- Cr<sub>3</sub>NiBi<sub>4</sub> [#164]: SevenNet-l3i5 (machine-learned potential) elastic modulus C<sub>44</sub> 30.94 GPa, VRH Poisson's ratio 0.357, polycrystalline P-wave velocity 2.993 km/s, v<sub>t</sub> (polycrystal) 1.411 km/s, θ<sub>D</sub>^el 166.3 K
- GaAlP2 [R3m]: PET-OMAD-S (machine-learned potential) elastic modulus C<sub>44</sub> 32.83 GPa